{"formula": "sphene (CaTiSiO₅)", "sg": "C2/c", "xc": "G₀W₀@r2SCAN", "least direct gap by G0W0 from r2SCAN [eV]": 5.44, "excess of the least direct gap over the band gap by G0W0 from r2SCAN [eV]": 0.09}
{"formula": "HgPtS₂", "sg": "C2/m", "case": "start: r²SCAN", "xc": "G₀W₀@r2SCAN", "least direct gap by G0W0 from r2SCAN [eV]": 1.82, "excess of the least direct gap over the band gap by G0W0 from r2SCAN [eV]": 0.19}
{"formula": "Bi3O2SCl3", "sg": "P4mm", "case": "start: r²SCAN", "xc": "G₀W₀@r2SCAN", "least direct gap by G0W0 from r2SCAN [eV]": 1.76, "excess of the least direct gap over the band gap by G0W0 from r2SCAN [eV]": 0.00}
{"formula": "RbBaSb", "sg": "P6₃/mmc", "case": "start: r²SCAN", "xc": "G₀W₀@r2SCAN", "least direct gap by G0W0 from r2SCAN [eV]": 1.49, "excess of the least direct gap over the band gap by G0W0 from r2SCAN [eV]": 0.24}
{"formula": "KY(CO₃)F₂", "sg": "R3m", "case": "start: r²SCAN", "xc": "G₀W₀@r2SCAN", "least direct gap by G0W0 from r2SCAN [eV]": 9.28, "excess of the least direct gap over the band gap by G0W0 from r2SCAN [eV]": 0.00}
{"formula": "NaInS₂", "sg": "R-3m", "xc": "G₀W₀@r2SCAN", "least direct gap by G0W0 from r2SCAN [eV]": 3.52, "excess of the least direct gap over the band gap by G0W0 from r2SCAN [eV]": 0.24}
{"formula": "Na2O2", "sg": "P-62m", "xc": "G₀W₀@r2SCAN", "least direct gap by G0W0 from r2SCAN [eV]": 6.36, "excess of the least direct gap over the band gap by G0W0 from r2SCAN [eV]": 0.46}
{"formula": "K₃AuPo₂", "sg": "R-3c", "case": "start: r²SCAN", "xc": "G₀W₀@r2SCAN", "least direct gap by G0W0 from r2SCAN [eV]": 3.25, "excess of the least direct gap over the band gap by G0W0 from r2SCAN [eV]": 0.26}
{"formula": "Bi₂S₃", "sg": "R-3m", "case": "start: r²SCAN", "xc": "G₀W₀@r2SCAN", "least direct gap by G0W0 from r2SCAN [eV]": 1.33, "excess of the least direct gap over the band gap by G0W0 from r2SCAN [eV]": 0.00, "lab value": "Bi2S3 (Pnma): smallest direct gap = 1.7 eV (electrodeposited film)"}
{"formula": "LiNbRhAl", "sg": "F-43m", "case": "start: r²SCAN", "xc": "G₀W₀@r2SCAN", "least direct gap by G0W0 from r2SCAN [eV]": 1.15, "excess of the least direct gap over the band gap by G0W0 from r2SCAN [eV]": 0.71}
{"formula": "CdInGaTe₄", "sg": "I-4", "xc": "G₀W₀@r2SCAN", "least direct gap by G0W0 from r2SCAN [eV]": 2.03, "excess of the least direct gap over the band gap by G0W0 from r2SCAN [eV]": 0.00}
{"formula": "YBS₃", "sg": "R32", "case": "start: r²SCAN", "xc": "G₀W₀@r2SCAN", "least direct gap by G0W0 from r2SCAN [eV]": 3.76, "excess of the least direct gap over the band gap by G0W0 from r2SCAN [eV]": 0.31}
{"formula": "Li₃SbS₄", "sg": "Pmn2₁", "xc": "G₀W₀@r2SCAN", "least direct gap by G0W0 from r2SCAN [eV]": 4.26, "excess of the least direct gap over the band gap by G0W0 from r2SCAN [eV]": 0.03}
{"formula": "KSnSb", "sg": "P6₃mc", "case": "start: r²SCAN", "xc": "G₀W₀@r2SCAN", "least direct gap by G0W0 from r2SCAN [eV]": 1.00, "excess of the least direct gap over the band gap by G0W0 from r2SCAN [eV]": 0.02}
{"formula": "RbBa(CO₃)F", "sg": "P-6m2", "xc": "G₀W₀@r2SCAN", "least direct gap by G0W0 from r2SCAN [eV]": 7.25, "excess of the least direct gap over the band gap by G0W0 from r2SCAN [eV]": 0.00}
{"formula": "NaCaSb", "sg": "P6₃/mmc", "xc": "G₀W₀@r2SCAN", "least direct gap by G0W0 from r2SCAN [eV]": 0.99, "excess of the least direct gap over the band gap by G0W0 from r2SCAN [eV]": 0.00}
{"formula": "PtGeO₄", "sg": "P2/m", "xc": "G₀W₀@r2SCAN", "least direct gap by G0W0 from r2SCAN [eV]": 0.71, "excess of the least direct gap over the band gap by G0W0 from r2SCAN [eV]": 0.00}
{"formula": "TlClO₃", "sg": "R3m", "case": "start: r²SCAN", "xc": "G₀W₀@r2SCAN", "least direct gap by G0W0 from r2SCAN [eV]": 7.03, "excess of the least direct gap over the band gap by G0W0 from r2SCAN [eV]": 0.02}
{"formula": "GeTe", "sg": "Pmc2₁", "case": "start: r²SCAN", "xc": "G₀W₀@r2SCAN", "least direct gap by G0W0 from r2SCAN [eV]": 0.76, "excess of the least direct gap over the band gap by G0W0 from r2SCAN [eV]": 0.17}
{"formula": "NaLuSi", "sg": "F-43m", "xc": "G₀W₀@r2SCAN", "least direct gap by G0W0 from r2SCAN [eV]": 1.19, "excess of the least direct gap over the band gap by G0W0 from r2SCAN [eV]": 0.00}
{"formula": "NaAg2HS2", "sg": "P3m1", "case": "start: r²SCAN", "xc": "G₀W₀@r2SCAN", "least direct gap by G0W0 from r2SCAN [eV]": 1.47, "excess of the least direct gap over the band gap by G0W0 from r2SCAN [eV]": 0.00}
{"formula": "CsPb₂Ta₃O₁₀", "sg": "P4/mmm", "case": "start: r²SCAN", "xc": "G₀W₀@r2SCAN", "least direct gap by G0W0 from r2SCAN [eV]": 4.42, "excess of the least direct gap over the band gap by G0W0 from r2SCAN [eV]": 0.87}
{"formula": "Cd5Se4I2", "sg": "P-4m2", "case": "start: r²SCAN", "xc": "G₀W₀@r2SCAN", "least direct gap by G0W0 from r2SCAN [eV]": 2.28, "excess of the least direct gap over the band gap by G0W0 from r2SCAN [eV]": 0.00}
{"formula": "K₃Y(BO₃)₂", "sg": "Pnnm", "xc": "G₀W₀@r2SCAN", "least direct gap by G0W0 from r2SCAN [eV]": 6.01, "excess of the least direct gap over the band gap by G0W0 from r2SCAN [eV]": 0.00}